r2SCAN on r2SCAN+rVV10 geometries predicts that a surface Ti atom (bonded to 5 O, and to N of the adsorbate; 1.6 Å below the adsorbate-free surface's top heavy atom) beside intact adsorbed 1,2,4-triazole on hydroxyl-covered anatase TiO2(001) with a terminal OH density of 4.7 × 10¹⁴ cm⁻² (coverage 0.78 per nm²) (remark: the real surface's full reconstruction is left out) has an initial-state Bader charge of Ti (no core hole) of 2.33 e and a final-state Bader charge of Ti, including the core-hole charge of 2.12 e.